Simulation summary

an adlayer of iPr-amd on Cu(111), 1.41 nm² cell, iPr-amd: N,N'-diisopropylacetamidinate by rev-vdW-DF2 (remark: not checked against measurements) → ΔE_f per adsorbate at θ = 0.7 nm⁻² (ref. CH4(g), NH3(g), H2(g)) 6.01 eV, ΔE_f per adsorbate at θ = 1.4 nm⁻² (ref. CH4(g), NH3(g), H2(g)) 5.97 eV, ΔE_f per adsorbate at θ = 2.1 nm⁻² (ref. CH4(g), NH3(g), H2(g)) 6.54 eV
substitutional Mo on Si sites at the Σ11 (113)[1-10] STGB in fluorite CoSi2, 2.13 solute atoms per nm² by LAK + Landauer transport (remark: the same calculation in r2SCAN missed its lab check on pure metals' clean boundaries; may not be converged) → increase in resistance-area product over the clean boundary 2.27 fΩ m², resistance-area product 4.34 fΩ m², mean probability of electron backscattering at the interface 77.5 %, Landauer conductance per unit area 0.1788 ×10¹⁵ S/m²